DFT results

Task: estimate the r2SCAN result for LiIr$_{3}$ in No. 44 (remark: not checked against measurements).
Answer: S$_{F}$, summed over both spins 39.6 Å⁻², average Fermi velocity 6.15 ×10⁵ m/s and N(E$_{F}$) 0.634 states/(eV atom)